DFT results

With r2SCAN+rVV10, we obtain for NiSc<sub>2</sub>Si [Fm-3m] a formation energy of -0.57 eV per atom. Calculations on a (110) slab of zinc-blende AlN with DFT-r2SCAN yield an ionization potential of 5.82 eV. Experiment gives AlN (P63mc) an ionisation energy of 9.5 eV (air-exposed epitaxial film, unchanged after sputter and anneal, synchrotron ARUPS). Calculations on TlSb3(N3)12 [P1] with r2SCAN+rVV10 yield a volume of 13.6 Å³ per atom. With HSEsol, we obtain for GaCu<sub>7</sub>K<sub>40</sub>O<sub>16</sub>Se<sub>8</sub> [Imm2] a calculated band gap with spin-orbit coupling of 1.98 eV, a density of 2.58 g/cm³ and an energy above competing phases of 20 meV/atom. With DFT-HSE06, we obtain for CdSHBr [P6<sub>3</sub>mc] a calculated band gap of 3.64 eV. With r2SCAN+U (on a learned potential's structures, which DFT didn't relax again where its forces were small, with any size correction from that potential's own relaxations), we obtain for FeMg<sub>4</sub>O<sub>5</sub> [I4/m] (ion: O, by: vacancy, directions: 1) (remark: here with no correction for the supercell's size) a migration barrier for O by vacancies along the easiest path of 2.49 eV. With DFT-r2SCAN, we obtain for ThHfZrN4 [Cmc21] a density of 9.85 g/cm³, a cohesive energy of 7.18 eV/atom and a states at Fermi level of 0.017 per eV per atom. Calculations on a (111) slab of Be<sub>2</sub>V<sub>3</sub>Si [Cmcm] with DFT-r2SCAN yield a work function of 3.88 eV. Calculations on ordered Mg<sub>0.5</sub>Cd<sub>0.5</sub>BeS<sub>2</sub> [Pc] (carriers: electrons) with DFT-HSE06 yield an electron mass in HSE06, in the lightest direction of 0.26 mₑ, an electron mass in HSE06, in the heaviest direction of 0.49 mₑ, an assured density-of-states mass of the electrons in HSE06 of 0.33 mₑ, a complexity factor of the electrons in HSE06 of 1, an assured complexity factor of the electrons in HSE06 of 1 and a least vertical distance from the electrons' band to the next, near its edge, in HSE06 of 0.62 eV. Calculations on CrIn<sub>28</sub>Mg<sub>3</sub>N<sub>32</sub> [P3m1] with DFT-HSE06 yield a calculated band gap of 1.08 eV. Calculations on AgBaTeF [P4/nmm] with HSE06 with spin-orbit coupling where it matters, at 300 K yield a density-of-states mass of the holes in HSE06 of 1.05 mₑ. With r2SCAN+rVV10, against HSE06's band edges, we obtain for a phosphorus-for-sulfur substitution in BeZn<sub>2</sub>CdS<sub>4</sub> [I-42m] a defect's acceptor level, above the valence-band top of 1.18 eV, a defect's deepest level, from the nearer band edge of 1.18 eV, a peak energy of the acceptor's emission of 1.95 eV and a defect's classical barrier to capture of 2.40 eV.